Computed values

According to optB88-vdW on rev-vdW-DF2 geometries, an ordered monolayer of the thiol C11H25NS (R-SH → RS* + ½ H2, R = 11-aminoundecyl) on clean Mo(110) (surface density 4.77 molecules per nm², 1 in each cell) (remark: this kind of calculation missed its lab check; such changes were mostly too negative; noisy by about 0.05 eV) has a work function shift relative to the uncoated surface of -2.13 eV. At the BEEF-vdW on rev-vdW-DF2 geometries level, an ordered monolayer of the phosphonic acid C6H7O3P (R-PO(OH)2 → RPO3* + H2, R = phenyl) on bare RuAl(110) (3.19 molecules per nm², 2 per cell) (remark: this kind of calculation missed its lab check; r2SCAN+rVV10's magnetism here may be an artefact; such changes were mostly too negative; the molecules pull a cation off the surface, and may etch it) shows a work function shift relative to the uncoated surface of -1.45 eV. At the optB88-vdW on rev-vdW-DF2 geometries level, an ordered monolayer of the thiol C6HF5S (R-SH → RS* + ½ H2, R = pentafluorophenyl) on clean Al(111) (surface density 3.63 molecules per nm², 2 in each cell) (remark: this kind of calculation missed its lab check; such changes were mostly too negative; noisy by about 0.05 eV; a thicker slab binds a little more weakly) shows a work function shift relative to the uncoated surface of 0.95 eV. At the rev-vdW-DF2 level, an ordered monolayer of the thiol C10H5F17S (R-SH → RS* + H*, R = 1H,1H,2H,2H-perfluorodecyl, H* on a surface anion) on bare hexagonal La2O3(0001) (2.49 molecules per nm², 1 per cell) (remark: this kind of calculation missed its lab check; such changes were mostly too negative; includes a rearrangement of the surface) shows a Φ_coated − Φ_uncoated (step in E_vac at zero band bending) of -0.02 eV. At the rev-vdW-DF2 level, an ordered monolayer of the thiol C11H22S (R-SH → RS* + ½ H2, R = undec-10-enyl) on clean Au(111) (surface density 3.92 molecules per nm², 2 in each cell) (remark: this kind of calculation missed its lab check; without the metal adatoms that real thiolates bind; such changes were mostly too negative; without the herringbone reconstruction) shows a work function shift relative to the uncoated surface of -1.21 eV. According to rev-vdW-DF2, an ordered monolayer of the carboxylic acid C12H22O2 (R-COOH → RCOO* + ½ H2, R = undec-10-enyl) on clean Co(0001) (surface density 3.81 molecules per nm², 1 in each cell) (remark: this kind of calculation missed its lab check; such changes were mostly too negative) has a work function shift relative to the uncoated surface of -1.11 eV. According to BEEF-vdW on rev-vdW-DF2 geometries, an ordered monolayer of the thiol C11H22S (R-SH → RS* + ½ H2, R = undec-10-enyl) on clean Ir(111) (surface density 3.93 molecules per nm², 1 in each cell) (remark: this kind of calculation missed its lab check; such changes were mostly too negative) has a work function shift relative to the uncoated surface of -1.55 eV. At the optB88-vdW on rev-vdW-DF2 geometries level, an ordered monolayer of the carboxylic acid C12H24O2 (R-COOH → RCOO* + H*, R = undecyl, H* on a surface anion) on uncoated wurtzite-phase ZnO (10-10) (surface density 3.98 molecules per nm², 2 in each cell) (remark: this kind of calculation missed its lab check; such changes were mostly too negative) shows a Φ_coated − Φ_uncoated (step in E_vac at zero band bending) of -0.67 eV. According to optB88-vdW on rev-vdW-DF2 geometries, an ordered monolayer of the silanetriol C8H20O3Si (O-H* + R-Si(OH)3 → O-Si(OH)2R* + H2O, R = octyl) on α-quartz SiO2(10-10) with 7.6 vicinal silanols per nm² (surface density 3.82 molecules per nm², 1 in each cell) (remark: this kind of calculation missed its lab check; such changes were mostly too negative; the silanes aren't cross-linked) has a Φ_coated − Φ_uncoated (step in E_vac at zero band bending) of -0.34 eV. At the BEEF-vdW on rev-vdW-DF2 geometries level, an ordered monolayer of the carboxylic acid C9H18O2 (R-COOH → RCOO* + H*, R = octyl, H* on a surface anion) on adsorbate-free MgO(100) (surface density 4.55 molecules per nm², 2 in each cell) (remark: this kind of calculation missed its lab check; such changes were mostly too negative) shows a Φ_coated − Φ_uncoated (step in E_vac at zero band bending) of 1.12 eV.